PtBiSe [#198], Sb dopant on a Bi site (Sb_Bi), 1 in 8 by r²SCAN+SOC → density of states within about 0.4 eV of the Fermi level 0.431 states/eV per atom
YNbN2 [#62] by PBEsol → calculated band gap 0.00 eV